First-principles data

Calculations on Al2PBi (space group I-42d) with r²SCAN (remark: doubtful) yield an effective mass of electrons of 0.32 m0. With HSE06, we obtain for Ti2NSb (space group R3m) a volume of 14 Å3/atom. With rVV10, we obtain for MgSn2GeO4 (space group I4mm) (remark: doubtful: the cell and its end members may not have kept one structure) a ΔE_mix vs. I4mm MgSn3O4 and I4mm MgGe3O4 of 10.59 meV per atom. With OFR2, we obtain for Ti2NAs (space group P63/mmc) a volume of 13 Å3/atom. With r²SCAN, we obtain for Ca10MgCd (space group I4/mmm) a ΔEf of -0.1 eV atom⁻¹. With r²SCAN, we obtain for NaCdP (space group F-43m) a ΔEf of -0.4 eV atom⁻¹. Calculations on ScPtZn (space group I4mm) with TM yield a density of states within about 0.2 eV of the Fermi energy of 0.352 states/eV per atom and a mean Fermi velocity ⟨vF⟩ of 4.819 10⁵ m/s. With r²SCAN, we obtain for Li2LaBiSeS3 (space group Pm) (remark: doubtful) an effective mass of electrons of 0.45 m0. With OFR2, we obtain for Ni2AuAg3 (space group P4/mmm) a ΔEf of 0.2 eV atom⁻¹. With r²SCAN, we obtain for Ca3NP (space group P63/mmc) a Γ-point frequency of the computational cell's topmost phonon branch of 653.4 cm⁻¹. Calculations on Ge5Si (space group I-4m2) (+0.8% biaxial strain in the (001) plane) with SOGGA yield a volume of 22 Å3/atom. Calculations on NiAs-type AlAs (space group P63/mmc) (+2% uniaxial strain along [0001]) with BEEF-vdW yield a density of states within about 0.2 eV of the Fermi energy of 0.236 states/eV per atom, a mean Fermi velocity ⟨vF⟩ of 6.032 10⁵ m/s and a longitudinal stress in uniaxial tension (+) or compression (−) of 1.799 GPa. With r2SCAN+D4, we obtain for BeZnTe2 (space group Pmc21) a theoretical VBM–CBM gap of 2.0 eV. With r²SCAN, we obtain for HfInTe2 (space group R-3m) a volume of 34 Å3/atom. With HSE06, we obtain for Hf3Ti2In (space group Cmmm) (at 6 GPa) a theoretical VBM–CBM gap of 0.0 eV. With optB88-vdW, we obtain for BiSbSeTe2 (space group P2/m) a volume of 34 Å3/atom.